Computed values

Ag2CdSnSe3S (space group Cm) by the study of doping limits (r2SCAN+rVV10, against HSE06's band edges) → n-type doping limit below the conduction band minimum 0.01 eV, p-type dopability limit above the valence band edge 0.25 eV